formula	symmetry	system	theory	remark	result	expt.
2H-SiGe (10-10)	-	slab thickness 16.9 Å, H-passivated	PBE	-	EA 3.66 eV	-
orthorhombic InGaPAs	#24	neutral phosphorus on the gallium site, pure-element reservoirs, 32-atom supercell	PBE	-	E_form 2.19 eV	-
anatase (titania)	-	(110) facet, 4.0 Å thick film	HSE06	-	calculated direct gap E_g,dir 3.439 eV	bulk TiO2 (anatase, I41/amd): smallest direct gap = 3.5 eV
orthorhombic TiW (010)	#65	9.1 Å thick film	PBE	-	average DOS within approximately ±0.2 eV of the Fermi level 1.490 states/eV per atom	-
monoclinic InGaAl₂O₆	#8	-	PBE	doubtful	harmonic average of the effective mass of holes over crystal directions 3.594 m_0	-
monoclinic Pb₂Sn₄Se₃Te₃ (110)	#10	7.6 Å thick film	PBEsol	-	⟨d_NN⟩ 2.828 angstrom; vertical distance between the film's topmost and bottommost nuclei 7.027 angstrom; shortest interatomic distance 2.711 angstrom	-
orthorhombic GeSi₂N₄	#74	carbon dopant on a nitrogen site (next to 1 Ge and 3 Si), substituted fraction x = 1/16	MACE-MPA-0 (machine-learned potential)	-	substitutional energy 2.62 eV	-
trigonal ScGaAlN₃ (11-20)	#156	6.1 Å thick film	PBE	-	⟨d_NN⟩ 1.932 angstrom; vertical distance between the film's topmost and bottommost nuclei 4.831 angstrom; shortest interatomic distance 1.865 angstrom	-